Calculated properties

| formula | symmetry | system | functional | result |
|---|---|---|---|---|
| tetragonal Al13Cr4Si4 | I-4m2 | Sn_Si, 1 out of 8 | DFT (PBEsol) | density of states within about 0.4 eV of the Fermi energy 0.394 states/eV per atom; spin polarization near the Fermi level 2.84 %; total magnetic moment per cell 2.346 Bohr magnetons; maximum local spin moment 0.275 Bohr magnetons |
| A7 Sb | - | Fe_Sb, 1 out of 32 | r²SCAN+rVV10 | density of states within about 0.4 eV of the Fermi energy 0.311 states/eV per atom |
| tetragonal Cu2RuTi3 | P4/mmm | - | hybrid DFT (HSE06) | density of states within about 0.4 eV of the Fermi energy 0.504 states/eV per atom; spin polarization near the Fermi level -15.39 %; maximum local spin moment 1.017 Bohr magnetons |
| orthorhombic Pt5Mg2Sb | Pbam | neutral V_Pt (site 2 of 3), 32-site supercell | DFT (r2SCAN) | density of states within about 0.4 eV of the Fermi energy 0.342 states/eV per atom |